First-principles data

BaPbAlBiO6 [F-43m] by SG4 (remark: doubtful: the cell and its end members may not have kept one structure) -> formation energy referenced to the Fm-3m phases of Ba2AlBiO6 and Pb2AlBiO6 -1.172 meV per atom
Ti3VGeSi7 [P2], neutral Ti monovacancy (next to 10 Si), 36-atom cell, μi = μi(pure element) by MACE-MPA-0 (machine-learned potential) -> defect formation energy 3.39 eV
K2Li2RhO4 [C2/m], Na substituting for Li, 12.5% Na by PBE0 -> total magnetization of the cell 4 μ_B, largest on-site spin moment 0.627 μ_B
TiNb2N3 [P-6m2], C incorporated on the N sublattice (next to 6 Nb), 1 in every 12 substituted by r²SCAN -> substitution energy 2.09 eV
BaNi2Ge [P63/mmc], Sn substituting for Ge, 1 in 8 by HISS -> D(E) averaged from about 0.4 eV below to about 0.4 eV above EF 0.490 states/eV per atom
Ag9Cu [P2/m] by EAM (force field) -> bulk modulus 109 GPa
NiAl3 (001) [Pnma], thickness t = 9.6 Å by r²SCAN -> mean distance to the closest neighbouring atom 2.353 Å, vertical distance between the film's topmost and bottommost nuclei 7.684 Å, shortest interatomic distance 2.261 Å
SrAgZnSi2 [I-4m2] by HSE03 -> D(E) averaged from about 0.2 eV below to about 0.2 eV above EF 0.202 states/eV per atom
LaNi2GeN [Cmcm] by r²SCAN -> a-axis lattice constant 3.681 Å, lattice parameter b 11.35 Å, c-axis length 6.987 Å, volumetric mass density 7.803 g/cm3, mean distance to the closest neighbouring atom 2.156 Å, shortest interatomic distance 1.931 Å
La6Ga2BC [Cm] by r²SCAN -> D(E) averaged from about 0.4 eV below to about 0.4 eV above EF 0.810 states/eV per atom
Mg3AuAg2 [P4/mmm], (101) surface, 9.3 Å film by HSE06 -> work function φ 3.56 eV
MgPb4Se5 [C2/m], neutral antisite Mg on the Pb sublattice (site 1 of 2), 30-atom cell, μi = μi(pure element) by LAK (remark: doubtful: it includes the strain energy of another functional's geometry) -> defect formation energy -1.30 eV
In2AlAs3 (10-10) [P-3m1], thickness t = 16.9 Å by r²SCAN -> D(E) averaged from about 0.2 eV below to about 0.2 eV above EF 0.350 states/eV per atom
PtNiF2 (11-20) [R-3m], thickness t = 4.2 Å by HSE06 (remark: doubtful) -> work function φ 4.30 eV
Bi3TeSe3 (010) [P21/m], thickness t = 4.0 Å by r²SCAN -> surface energy 0.18 J/m2
NaO2Br (010) [P21/c], thickness t = 11.3 Å by HSE06 -> mean distance to the closest neighbouring atom 1.882 Å, vertical distance between the film's topmost and bottommost nuclei 9.661 Å, shortest interatomic distance 1.718 Å
LaPdGe2Si (100) [I4mm], thickness t = 4.4 Å by HSE06 -> work function φ 4.28 eV
K4BeP2 [R-3m], As incorporated on the P sublattice, 1 in every 14 substituted by r²SCAN50 -> theoretical widest band gap in the vicinity of the Fermi level 3.853 eV, theoretical HOMO-LUMO gap 3.853 eV
Pd2Au8Ag (001) [C2/m], thickness t = 12.3 Å by GGA-PBEsol -> work function φ 5.02 eV
WGe2 [I4/mmm], Ag substituting for W, 1 in 9 by r²SCAN -> D(E) averaged from about 0.4 eV below to about 0.4 eV above EF 0.215 states/eV per atom
BaO, slab cut parallel to the (10-10) plane, approx. thickness 8 Å, Pb instead of the outermost Ba by rev-vdW-DF2 -> ionisation energy 4.62 eV
cobalt yellow (K3CoN6O12), neutral N monovacancy, 44-atom cell, μi = μi(pure element) by HSE06 (remark: doubtful: it includes the strain energy of another functional's geometry) -> defect formation energy 1.08 eV
MoSeTe [P63mc], two-dimensional (2D) nanosheet, 2-layer-thick film by rev-vdW-DF2 -> theoretical electronic band gap 0.77 eV
Ru2B3 [P63/mmc], F incorporated on the B sublattice (6-fold site), 1 in every 24 substituted by GGA-PBEsol -> substitution energy 2.12 eV